Computed values

With r2SCAN+rVV10, we obtain for cation-deficient wurtzite Zn0.67Mg0.33O with 6.25% of cation sites vacant to compensate Sc on 12.5% of cation sites (cell and ions relaxed to zero stress, one Zn23Mg16Sc6O48 SQS cell, single ferroelectric domain) (remark: functionals disagree widely) a clamped-ion e33 of -0.30 C/m2 and an e33 − e33^(0), with e33^(0) the clamped-ion term of 3.14 C/m2.

With r2SCAN+rVV10, we obtain for Ge,Sn-codoped polar orthorhombic ZrO2 (Pca2₁) with 3.12% Ge and 3.12% Sn on the cation sites (mechanically free, single Zr30GeSnO64 SQS, monodomain, long axis as 1, polarization as 3, sign of P taken from the fluorite reference) a clamped-ion e33 of 0.62 C/m2, an e33 − e33^(0), with e33^(0) the clamped-ion term of -2.62 C/m2 and a clamped-ion component C33 of the elastic tensor of 428 GPa.

Calculations on Ba,Mo-codoped polar orthorhombic HfO2 (Pca2₁) with 3.12% Ba and 3.12% Mo on the cation sites (mechanically free, single Hf30BaMoO64 SQS, monodomain, long axis as 1, polarization as 3, sign of P taken from the fluorite reference) with r2SCAN+rVV10 (remark: functionals disagree widely) yield a clamped-ion e33 of 0.62 C/m2 and an e33 − e33^(0), with e33^(0) the clamped-ion term of -2.32 C/m2.

With r2SCAN+rVV10, we obtain for Be-doped wurtzite Zn0.67Mg0.33O with Be on 4.17% of cation sites (cell and ions relaxed to zero stress, one Zn30Mg16Be2O48 SQS cell, single ferroelectric domain) a clamped-ion e33 of -0.48 C/m2, an e33 − e33^(0), with e33^(0) the clamped-ion term of 1.92 C/m2 and a clamped-ion component C33 of the elastic tensor of 300 GPa.